Co2Cu2NiAg (Cm), 2 + 2 superlattice; vdW-DF-cx; density of states within about 0.4 eV of the Fermi energy 0.893 states/eV per atom; spin polarisation near the Fermi level -57.53 %; maximum local spin moment 1.622 μB
Cr3Mo3Ge2 (R-3), 2 + 2 superlattice; EV93; calculated Eg 0.00 eV
Ga4TeSeS2 (No. 156), 2/2 superlattice; LDA (remark: doubtful: it includes the strain energy of another functional's geometry); ΔHf -0.53 eV atom⁻¹
Ti2Co4CuRh (No. 123), 2/2 superlattice; r2SCAN (remark: doubtful); ΔHf -0.27 eV atom⁻¹